With r2SCAN, we obtain for PbCdOF2 (No. 156) a D_calc of 7.77 g/cm^3, a signed distance to the hull of all other phases (positive above) of 125 meV/atom and a cohesive energy of 3.61 eV per atom.